DFT results

With HISS, we obtain for the (110) surface of Rb2KRhF6 [Fm-3m] (6.3 Å film) an E_vac − E_VBM of 6.80 eV.

With DFT-PBEsol, we obtain for the (100) facet of orthorhombic Cs3AgF4 [Immm, #71] (6.0 Å film) an E_vac − E_VBM of 2.84 eV.

With WC, we obtain for a slab cut parallel to the (10-10) plane of Cs2CaCdI6 (about 7 Å thick, with Cl for the outermost I) an E_vac − E_VBM of 5.40 eV.

With r2SCAN+D3(BJ), we obtain for an isolated sheet of monoclinic Sb2SeTe2 [P2/m, #10] (3 layers) an E_vac − E_VBM of 4.94 eV.

With HISS+SOC, we obtain for a sheet of HfTeHI [R3m] (1 layer) (remark: doubtful) an E_vac − E_VBM of 4.54 eV.

With hybrid DFT (HSE06), we obtain for the (11-20) facet of rhombohedral CdGaSbSe [R3m, #160] (6.5 Å film) an E_vac − E_VBM of 5.52 eV.

Calculations on the Te_S^{0} defect (site 4 of 4) in a sheet of W2MoS4Te2 (27-atom cell) with DFT (LDA) (remark: doubtful) yield an E_vac − E_VBM of 5.09 eV.

Calculations on an isolated sheet of monoclinic CdSn2I6 [C2/m, #12] (2 layers) with HSE06+D3 yield an E_vac − E_VBM of 6.16 eV.

With DFT (LDA), we obtain for the (11-20) facet of rhombohedral CrAlF6 [R-3, #148] (9.9 Å film) an E_vac − E_VBM of 7.80 eV.

With DFT (LDA), we obtain for an isolated sheet of trigonal La2GeI2 [P-3m1, #164] (3 layers) an E_vac − E_VBM of 5.08 eV.

With PBEsol+SOC, we obtain for an isolated sheet of TiCrCl6 an E_vac − E_VBM of 5.16 eV.

Calculations on the (001) surface of CdO [Pm-3n] (11.4 Å film) with N12 yield an E_vac − E_VBM of 5.20 eV.

With DFT-PBEsol, we obtain for the (11-20) facet of rhombohedral RbScS2 [R-3m, #166] (11.4 Å film) an E_vac − E_VBM of 4.35 eV.

With MS2, we obtain for a slab cut parallel to the (10-10) plane of CdSe (about 11 Å thick) an E_vac − E_VBM of 5.82 eV.

Calculations on the (010) facet of orthorhombic Pb4SnSe2Te3 [Imm2, #44] (9.5 Å film) with DFT-PBEsol yield an E_vac − E_VBM of 4.36 eV.

Calculations on an isolated sheet of triclinic As2OS2 [P1, #1] (2 layers) with HSE06+D3 yield an E_vac − E_VBM of 6.15 eV.